Within r²SCAN+D3(BJ), Al$_2$In$_2$Ba [#44] (remark: doubtful: it includes the strain energy of another functional's geometry) is found to have a formation energy of -0.36 eV/atom.
Within LAK, double perovskite barium indium tantalate (remark: doubtful: it includes the strain energy of another functional's geometry) is found to have a formation energy of -3.07 eV/atom.
TaSiC$_2$ [#156] was studied in GGA-PBE, where its formation energy equals 0.09 eV/atom.
Within GGA-PBEsol, CrWSb2 [P-3m1] (remark: doubtful: it includes the strain energy of another functional's geometry) is found to have a formation energy of 0.47 eV/atom.
Within r²SCAN, Pb$_2$GeSi [#12] is found to have a formation energy of 0.28 eV/atom.
GeSnO$_3$ [#221] was studied in GGA-PBEsol, where its formation energy equals -1.07 eV/atom.
Within MS2, SnCuAu$_2$ [#187] (remark: doubtful: it includes the strain energy of another functional's geometry) is found to have a formation energy of 0.05 eV/atom.
In2Ga3AuSb6 [P3m1] was studied in LDA, where its formation energy equals -0.03 eV/atom.